Calculated properties

an intermediate of the gas-phase insertion HfF4 + SiF2 → Hf(SiF3)F3, singlet, with both the old and the new bonds by PW6B95-D3(BJ)//ωB97X-D3(BJ) (remark: not checked against measurements) → enthalpy minus the summed enthalpies of the isolated reactants, all at 298 K -88.6 kJ mol⁻¹
the reactant complex of the gas-phase protolysis Ir(cod)Cp + HI → Ir(cod)I + CpH, singlet; cod: 1,5-cyclooctadiene by ωB97M-V//ωB97X-D3(BJ) (remark: not checked against measurements) → enthalpy minus the summed enthalpies of the isolated reactants, all at 298 K -26.1 kJ mol⁻¹
the reactant complex of the gas-phase reaction MoOCl4 + Si(OH)3(Si(OH)3) → MoO(Si(OH)3)Cl3 + SiCl(OH)3, singlet; second reactant: a molecular model of an oxygen vacancy, which is an Si-Si bond; surface modeled: silica by ωB97M-V//ωB97X-D3(BJ) (remark: not checked against measurements) → enthalpy minus the summed enthalpies of the isolated reactants, all at 298 K -74.6 kJ mol⁻¹
an intermediate of the gas-phase ligand exchange AlH(CH3)2 + Al(N(CH3)2)3 → AlH(N(CH3)2)(CH3) + Al(N(CH3)2)2(CH3), singlet, with both the old and the new bonds by ωB97M-V//ωB97X-D3(BJ) (remark: not checked against measurements) → enthalpy minus the summed enthalpies of the isolated reactants, all at 298 K -148.4 kJ mol⁻¹
reactant complex of the gas-phase protolysis Pt(CH3)(NH2)2Cp + NH3 → Pt(NH2)3Cp + CH4, singlet by PBE0-D3(BJ)//ωB97X-D3(BJ) (remark: not checked against measurements) → enthalpy minus the summed enthalpies of the isolated reactants, all at 298 K -44.8 kJ mol⁻¹
reactant complex of the gas-phase abstraction Ru(CH3)Cp(CO)2 + O → Ru(CH2)Cp(CO)2 + OH, triplet by PBE0-D3(BJ)//ωB97X-D3(BJ) (remark: not checked against measurements) → enthalpy minus the summed enthalpies of the isolated reactants, all at 298 K -22.8 kJ mol⁻¹
reactant-complex minimum on the gas-phase potential energy surface for the protolysis ScBr3 + CH3C(O)OH → Sc(CH3C(O)O)Br2 + HBr, singlet by PW6B95-D3(BJ)//ωB97X-D3(BJ) (remark: not checked against measurements) → enthalpy minus the summed enthalpies of the isolated reactants, all at 298 K -160.3 kJ mol⁻¹
association complex formed by RhH2Cl and BH3 in the gas phase before they exchange ligands to yield RhH3 and BH2Cl, singlet by ωB97M-V//ωB97X-D3(BJ) (remark: not checked against measurements) → enthalpy minus the summed enthalpies of the isolated reactants, all at 298 K -166.7 kJ mol⁻¹
reactant complex of the gas-phase reaction MoH2Cp2 + Si(OCH3)(OSiH3)3 → MoH(CH3O)Cp2 + SiH(OSiH3)3, singlet; second reactant: a molecular model of a methoxy group; surface modeled: silica by ωB97M-V//ωB97X-D3(BJ) (remark: not checked against measurements) → enthalpy minus the summed enthalpies of the isolated reactants, all at 298 K -34.7 kJ mol⁻¹
the product complex of the gas-phase ligand exchange Pt(CH3)2(cod) + Al(N(CH3)2)3 → Pt(N(CH3)2)(CH3)(cod) + Al(N(CH3)2)2(CH3), singlet; cod: 1,5-cyclooctadiene by PBE0-D3(BJ)//ωB97X-D3(BJ) (remark: not checked against measurements) → enthalpy minus the summed enthalpies of the isolated reactants, all at 298 K -46.5 kJ mol⁻¹
reactant complex of the gas-phase insertion TaH3Cp2 + SiCl2 → TaH2(SiHCl2)Cp2, singlet by r²SCAN-D4//ωB97X-D3(BJ) (remark: not checked against measurements) → enthalpy minus the summed enthalpies of the isolated reactants, all at 298 K -88.7 kJ mol⁻¹
reactant complex of the gas-phase ligand exchange SiH(CH3)2(N(CH3)2) + BH3 → SiH2(CH3)(N(CH3)2) + BH2CH3, singlet by ωB97M-V//ωB97X-D3(BJ) (remark: not checked against measurements) → enthalpy minus the summed enthalpies of the isolated reactants, all at 298 K -141.7 kJ mol⁻¹
post-reaction complex for the gas-phase ligand metathesis WBr5 + AlH(CH3)2 → WHBr4 + Al(CH3)2Br, doublet by ωB97M-V//ωB97X-D3(BJ) (remark: not checked against measurements; strong spin-orbit coupling is left out) → enthalpy minus the summed enthalpies of the isolated reactants, all at 298 K -188.7 kJ mol⁻¹
reactant-side complex (gas-phase protolysis, Nb(NH2)Cl4 + NH3 → Nb(NH2)2Cl3 + HCl), singlet by PBE0-D3(BJ)//ωB97X-D3(BJ) (remark: not checked against measurements) → enthalpy minus the summed enthalpies of the isolated reactants, all at 298 K -84.3 kJ mol⁻¹
intermediate in the gas-phase addition of BCl3 to OsO4 to form OsO3(BCl2O)Cl, singlet, with both the old and the new bonds by ωB97M-V//ωB97X-D3(BJ) (remark: not checked against measurements) → enthalpy minus the summed enthalpies of the isolated reactants, all at 298 K 30.2 kJ mol⁻¹
reactant complex of the gas-phase abstraction Ni(acac)2 + NH2 → Ni(CH3C(O)CHC(CH2)O)(acac) + NH3, quartet; acac: acetylacetonate by r²SCAN-D4//ωB97X-D3(BJ) (remark: not checked against measurements; a ground state's spin is unsure) → enthalpy minus the summed enthalpies of the isolated reactants, all at 298 K -98.7 kJ mol⁻¹
post-reaction complex for the gas-phase ligand metathesis HfF4 + Ga(CH3)3 → Hf(CH3)F3 + Ga(CH3)2F, singlet by r²SCAN-D4//ωB97X-D3(BJ) (remark: not checked against measurements) → enthalpy minus the summed enthalpies of the isolated reactants, all at 298 K -66.2 kJ mol⁻¹
association complex formed by PtF6 and TiCl4 in the gas phase before they exchange ligands to yield PtClF5 and TiCl3F, triplet by ωB97M-V//ωB97X-D3(BJ) (remark: not checked against measurements; strong spin-orbit coupling is left out) → enthalpy minus the summed enthalpies of the isolated reactants, all at 298 K -166.5 kJ mol⁻¹
association complex formed by HfH(CH3O)3 and AlH3 in the gas phase before they exchange ligands to yield HfH2(CH3O)2 and AlH2(CH3O), singlet by PW6B95-D3(BJ)//ωB97X-D3(BJ) (remark: not checked against measurements) → enthalpy minus the summed enthalpies of the isolated reactants, all at 298 K -133.0 kJ mol⁻¹
the reactant complex of the gas-phase protolysis SiF4 + (CH3)3CNH2 → SiF3NHC(CH3)3 + HF, singlet by PW6B95-D3(BJ)//ωB97X-D3(BJ) (remark: not checked against measurements) → enthalpy minus the summed enthalpies of the isolated reactants, all at 298 K -43.7 kJ mol⁻¹
post-reactive complex in the gas-phase reaction of Ta(CH3O)3(OH)2 with H2O to give Ta(CH3O)2(OH)3 and CH3OH, singlet by r²SCAN-D4//ωB97X-D3(BJ) (remark: not checked against measurements) → enthalpy minus the summed enthalpies of the isolated reactants, all at 298 K -39.7 kJ mol⁻¹
intermediate of the gas-phase ligand exchange MoCp2Cl2 + SiH3N(CH3)2 → Mo(N(CH3)2)Cp2Cl + SiH3Cl, singlet, whose only reacting bonds are the old Si-N and the new Mo-N by ωB97M-V//ωB97X-D3(BJ) (remark: not checked against measurements) → enthalpy minus the summed enthalpies of the isolated reactants, all at 298 K 62.1 kJ mol⁻¹
pre-reactive complex for gas-phase oxygen atom transfer, RhCl(PF3)2 + N2O -> RhOCl(PF3)2 + N2, singlet by ωB97M-V//ωB97X-D3(BJ) (remark: not checked against measurements) → enthalpy minus the summed enthalpies of the isolated reactants, all at 298 K -57.7 kJ mol⁻¹
an intermediate of the gas-phase ligand exchange HfF4 + Al(N(CH3)2)3 → Hf(N(CH3)2)F3 + Al(N(CH3)2)2F, singlet, with both the old and the new bonds by PW6B95-D3(BJ)//ωB97X-D3(BJ) (remark: not checked against measurements) → enthalpy minus the summed enthalpies of the isolated reactants, all at 298 K -218.6 kJ mol⁻¹